With HISS, we obtain for V_O with H and F added, near the amorphous SiO₂/amorphous InGaZnO₄ interface (a-InGaZnO₄ side of interface 1, d = 1.3 Å) (remark: one site in one model; shallow levels aren't counted) an only stable charge state within the gap of amorphous InGaZnO₄ of 2 e.